| Formula | Space group | Case | expt. | Functional | Remark | Electron effective mass m* [m_e] |
|---|---|---|---|---|---|---|
| RbCdCl$_{2}$Br | P4/mmm, #123 | +1% axial strain in the [001] direction | - | DFT-LDA | - | 0.19 |
| La$_{2}$CoCrO$_{6}$ | R$\bar{3}$, #148 | - | - | HSE | doubtful | 0.95 |
| Ba$_{3}$SrGe$_{2}$O$_{6}$ | P$\bar{3}$m1, #164 | under biaxial strain of +2% in the (10$\bar{1}$0) plane | - | HSE | doubtful | 0.91 |
| CdHgS2 | Pna21 | - | - | r²SCAN | - | 0.09 |
| CsRb$_{3}$P$_{2}$Br$_{10}$ | Pmm2, #25 | at 1 gigapascals | - | r²SCAN | doubtful | 0.59 |
| NaN3 | R-3m | - | - | DFT-LDA | - | 1.35 |
| Na$_{2}$InBiCl$_{6}$ | R3, #146 | - | - | DFT-LDA | - | 1.49 |
| C$_{4}$H$_{9}$NO$_{4}$Se | Pc, #7 | under biaxial strain of +1.6% in the (001) plane | - | HSE06+D3(BJ) | doubtful: the cell may not be fully relaxed | 2.17 |
| Mg2ZnCdO4 | P1 | P1 order | - | vdW-DF2 | - | 0.23 |
| CI3F | Pnma | at 3 GPa | - | r²SCAN+D3(BJ) | doubtful | 1.38 |
| ZnInSbTe | R3m | on the lattice of ZnInAsTe | - | GGA-PBEsol | - | 0.08 |
| Kr | Fm$\bar{3}$m, #225 | - | Kr (solid, Fm-3m): electron mass 0.5 m_e (from Wannier series of methyl iodide impurity, impurity absorption spectra) | GLLB-SC | doubtful: the result may owe much to the strain of another method's geometry | 0.56 |
| Ga2ScB2N5 | R3m | - | - | r²SCAN | - | 3.27 |
| Mg$_{2}$HgZnS$_{4}$ | P3m1, #156 | - | - | r²SCAN | - | 0.22 |
| Bi2Te3 | P-3m1 | -2% biaxial strain in the (0001) plane | unstrained Bi2Te3 (tetradymite, R-3m): electron mass 0.58 m_e (density-of-states) | HSE06+D3 | - | 0.13 |
| ZnAs2F12 | P-1 | at 6 GPa | - | optB88-vdW | - | 0.72 |
| YBiO$_{2}$Se | Cmcm, #63 | under biaxial strain of +1.2% in the (100) plane | - | r²SCAN | - | 0.60 |
| alpha-cristobalite GeO$_{2}$ | P4$_{1}$2$_{1}$2, #92 | +2.4% (100) biaxial strain, out-of-plane dimension fixed | - | AK13 | - | 0.66 |
| Mg$_{2}$Hg$_{2}$S$_{3}$Se | R3m, #160 | - | - | r²SCAN | - | 0.12 |
| NaBaAs | P$\bar{6}$2m, #189 | - | - | GGA-PBEsol | - | 0.17 |
| Cu$_{6}$PNbS$_{8}$ | P$\bar{4}$m2, #115 | - | - | r²SCAN | doubtful | 1.94 |
| C$_{8}$H$_{12}$N$_{4}$ | P$\bar{1}$, #2 | uniaxially strained by +2.4% along [001], zero transverse strain | - | HSE06+D3 | - | 3.44 |
| NaLi$_{2}$AgI$_{4}$ | Aem2, #39 | - | - | GGA-PBEsol | - | 0.32 |
| rhombohedral MoS$_{2}$ | - | [11$\bar{2}$0]–[0001] shear strain: +4.5% | MoS2 (P63/mmc): electron mass 0.85 m_e (approximate, electron-doped surface layer, density of order 1e13 cm-2, ARPES) | TASK | doubtful | 0.64 |